DFT results

compound & system & theory & remark & C_Q (e²qQ/h) of ¹⁷O [MHz] & electric field gradient asymmetry parameter \\
\hline
amorphous InGaZnO4 & O atom (bonded to 3 In and 1 Ga at 2.11 to 2.25 Å), defect-free, quenched sample 3 & DFT-r2SCAN & such values missed their lab check; a learned potential made the glass & -2.30 & 0.36 \\